Calculated properties

Mg₂SbAsO₆ in Cmcm
functional: MACE-MPA-0 (machine-learned potential)
bulk modulus B: 78 GPa

InAuI₂ in C2/m, uniaxial strain ∥ [100]: +0.5%
functional: HSE06
calculated band gap: 1.26 eV